(100) Rh3Cu surface [No. 139], 7.5 Å thin film by hybrid DFT (HSE06) (remark: doubtful: it includes the strain energy of another functional's geometry) => surface energy γ 2.2 J/m²
MgCo6SbAs3 [No. 187] by DFT (r2SCAN) => density of states within about 0.4 eV of the Fermi energy 0.538 states/eV per atom, spin polarisation near the Fermi level -5.58 %, largest single-site spin moment (m_max) 1.233 μ_B
Ga6Al2NP7 [No. 160], tellurium substituting for phosphorus (site 3 of 7), 1/21 substitution by OFR2 => theoretical largest energy gap near the Fermi level 0.309 eV, theoretical energy of the lowest unoccupied state relative to the highest occupied state 0.000 eV
(110) Ta2Pd3 surface [No. 139], 6.0 Å thin film by HSEsol => density of states within about 0.2 eV of the Fermi energy 0.595 states/eV per atom
cubic Laves phase ytterbium dialuminide, nickel substituting for aluminum, 1/16 substitution by BEEF-vdW => density of states within about 0.4 eV of the Fermi energy 0.471 states/eV per atom
Sr2Pt4Zn3In [No. 115], neutral indium-on-strontium antisite defect, 30 atoms per supercell by hybrid DFT (HSE06) => density of states within about 0.4 eV of the Fermi energy 0.287 states/eV per atom
WV2IrO8 [No. 44] by DFT (PBEsol) => density of states within about 0.4 eV of the Fermi energy 0.355 states/eV per atom, spin polarisation near the Fermi level 56.12 %, largest single-site spin moment (m_max) 0.989 μ_B
α-Sn [Fd-3m], Fe substituting for Sn, 12.5% Fe by hybrid DFT (HSE06) => density of states within about 0.4 eV of the Fermi energy 0.293 states/eV per atom, spin polarisation near the Fermi level 45.97 %, net spin magnetisation per cell 3.999 μ_B, largest single-site spin moment (m_max) 3.644 μ_B